Calculated properties

Neutral B(i) in Au1 B1 Pd3 Y1 (P-31m) (vs. pure elements, 36 atoms/cell) was studied in HSE06 hybrid DFT (remark: doubtful: it includes the strain energy of another functional's geometry), where its formation energy equals 1.90 eV.
Within PET-MAD-S 1.6+D3(BJ) (machine-learned potential), neutral Hf(i) in Hf1 Pt3 S2 Se6 (Cm) (vs. pure elements, 24 atoms/cell) is found to have a formation energy of -1.68 eV.
Neutral Pd(Mo) in Mo1 Pd1 Pt6 (P4/mmm) (vs. pure elements, 32 atoms/cell) was studied in MS-PBEl (remark: doubtful: it includes the strain energy of another functional's geometry), where its formation energy equals 1.09 eV.
Within r2SCAN meta-GGA, neutral Mn(i) in Mn3 Rb2 Se4 (Ibam) (vs. pure elements, 36 atoms/cell) (remark: not the ground state) is found to have a formation energy of 1.23 eV.
Neutral v(Ru) (site 1 of 2) in Au1 Ru2 Y5 (Fmmm) (vs. pure elements, 32 atoms/cell) was studied in SevenNet-0 (machine-learned potential), where its formation energy equals 0.85 eV.
Neutral vanadium on the Te site (site 1 of 4) in Mo2 Te8 V1 W1 (P-6m2) (vs. pure elements, 36 atoms/cell) was studied in rVV10 (remark: doubtful: this method may have relaxed the cell to another structure than the given one), where its formation energy equals 2.95 eV.
Neutral Tl(i) in Cr5 Se8 Tl1 (C2/m) (vs. pure elements, 28 atoms/cell) was studied in SCAN+rVV10 (remark: doubtful: it includes the strain energy of another functional's geometry), where its formation energy equals 0.97 eV.
Within MACE-MPA-0 (machine-learned potential), neutral Al(Se) (site 2 of 2) in Al2 Ca1 Se4 (Cccm) (vs. pure elements, 28 atoms/cell) is found to have a formation energy of 4.11 eV.
Neutral Zn(Ag) (next to 12 Ag, 1 Ca and 1 Zn) in Ag11 Ca1 Zn1 (P-1) (vs. pure elements, 26 atoms/cell) was studied in PET-OMAD-S (machine-learned potential), where its formation energy equals -0.06 eV.
Neutral Zr(i) in Bi1 Zr1 (P213) (32-atom supercell, Zr-rich conditions) was studied in DFT (PBEsol), where its formation energy equals 4.29 eV.
Neutral v(S) (site 3 of 3) in Ni1 S8 Zr4 (C2/m) (vs. pure elements, 26 atoms/cell) was studied in BEEF-vdW (remark: doubtful: it includes the strain energy of another functional's geometry), where its formation energy equals 3.35 eV.
Neutral Ga(Pd) in Ga1 Mg1 Pd2 (P4/mmm) (vs. pure elements, 32 atoms/cell) was studied in DFT (PBEsol), where its formation energy equals 1.24 eV.